According to HSE06@PBE, the (100) facet of AsGa$_{3}$P$_{2}$ (I-4m2) (7.8-Å-thick slab) has a calculated band gap of 1.74 eV.
At the PBEsol level, a neutral Ti vacancy (site 2 of 2) in HfTi2NbN4 (Pmm2) (32-atom cell) shows a density of states within about 0.4 eV of the Fermi level of 0.337 states/eV per atom.